Calculated properties

SnTi$_6$ZrSi$_3$ (space group R3m) by DFT (PBEsol) => formation energy -0.65 eV per atom
MoW$_2$Ta$_3$ (space group P4/mmm) by MACE-MPA-0 (machine-learned potential) => shear modulus (Hill average) 88.31 GPa, Young's modulus (Hill average) 240.3 GPa, elastic constant C11 470.8 GPa, elastic constant C12 195.9 GPa, elastic constant C13 197.0 GPa, elastic constant C33 470.5 GPa